First-principles data

* isolated Ga adatom on Ir(100): r²SCAN+rVV10 energy change on exchange with a surface atom 1.317 eV
* a single W adatom on Cu(100) with Ag in a quarter of its top layer: r²SCAN+rVV10 (remark: the adatom is metastable, as it's lower once it enters or rearranges the surface; the added element's arrangement is assumed) energy change on exchange with a surface atom -1.156 eV
* Mo/Ti(2 ML)/Ta(110) (single adatom, pseudomorphic film): DFT-PBEsol (remark: the added element's arrangement is assumed) energy change on exchange with a surface atom -0.957 eV